Calculated properties

| Formula | Space group | Functional | Maximum local spin moment [μB] |
|---|---|---|---|
| MnZnNi4O8 | F-43m | PBE+U | 4.070 |